First-principles data

According to DFT-LDA, the Ag$_{3}$Sn(100) surface (space group Pmmn) (d$_{slab}$ = 7.1 Å) has a density of states within about 0.2 eV of the Fermi energy of 0.289 states/eV per atom.
According to AM05, the (11-20) surface of CoAgAl4 (space group R-3m) (8.3 Å film) has a density of states within about 0.2 eV of the Fermi energy of 0.521 states/eV per atom.
At the optB88-vdW level, the Ti$_{5}$NbN$_{6}$(100) surface (space group C2/m) (d$_{slab}$ = 4.5 Å) (remark: doubtful) shows a density of states within about 0.2 eV of the Fermi energy of 0.544 states/eV per atom.
According to PW91, the IrPt$_{4}$(001) surface (space group I4/m) (d$_{slab}$ = 7.9 Å) has a density of states within about 0.2 eV of the Fermi energy of 1.576 states/eV per atom.
At the rev-vdW-DF2 level, an atomically thin sheet of Ta$_{2}$SSe$_{3}$ (space group Pm) (1L) shows a density of states within about 0.2 eV of the Fermi energy of 0.718 states/eV per atom.
At the DFT (PBEsol) level, the (010) surface of PdNiSi2 (space group P21/m) (5.1 Å film) (remark: doubtful) shows a density of states within about 0.2 eV of the Fermi energy of 0.385 states/eV per atom.
At the DFT-LDA level, the (110) surface of TiMnGa2 (space group Pmmm) (8.8 Å film) shows a density of states within about 0.2 eV of the Fermi energy of 0.900 states/eV per atom, a spin polarization P close to the Fermi level of -6.69 % and a largest local magnetic moment (spin contribution) of 2.748 Bohr magnetons.
According to DFT (PBEsol), the CaPd$_{2}$As$_{2}$(100) surface (space group I4/mmm) (d$_{slab}$ = 6.4 Å) (remark: doubtful) has a density of states within about 0.2 eV of the Fermi energy of 0.400 states/eV per atom.
At the DFT (PBEsol) level, the V$_{2}$STe$_{2}$(11-20) surface (space group P-6m2) (d$_{slab}$ = 3.8 Å) shows a density of states within about 0.2 eV of the Fermi energy of 0.875 states/eV per atom, a spin polarization P close to the Fermi level of 99.99 % and a largest local magnetic moment (spin contribution) of 2.263 Bohr magnetons.
According to DFT (PBEsol), the LaCu$_{2}$(10-11) surface (space group P6/mmm) (d$_{slab}$ = 10.5 Å) has a density of states within about 0.2 eV of the Fermi energy of 0.796 states/eV per atom.
At the DFT (PBE) level, Ni$_{2}$AlAs (space group Pmn2$_{1}$) shows a density of states within about 0.2 eV of the Fermi energy of 0.316 states/eV per atom.
At the DFT (PBEsol) level, TiW$_{2}$ (space group Fmmm) shows a density of states within about 0.2 eV of the Fermi energy of 1.015 states/eV per atom and a Fermi-surface average of v$_{F}$ of 4.475 10⁵ m/s.